Computed values

Task: estimate the DFT (PBEsol) result for Ag2AuF6Na3 (space group C2/m, monoclinic) (-0.8% equibiaxial strain in (001)).
Answer: energy relative to the unstrained structure 0.295 meV atom⁻¹ and average in-plane normal stress (+ tensile, − compressive) -0.398 GPa